Computed values

Compound; Space group; Method; Formation energy [eV per atom]
orthorhombic Nd2Zn5Ge3; #38; r2SCAN; -0.5
CdP2; I4122; HSE06; -0.2
monoclinic Ag4CdP12; #14; r2SCAN; -0.1
orthorhombic nitrosonium tetrafluoroborate ((NO)(BF4)); #19; r²SCAN+rVV10; -2.1
Mg4Ni6Ge2AsO16; C2/m; r2SCAN; -1.8
Mg5Ga6O14; P-1; r2SCAN; -2.4
tetragonal Mg30ZnCrO32; #123; r²SCAN+U; -3.0
orthorhombic Zn10Ni3O16; #31; r²SCAN+U; -1.4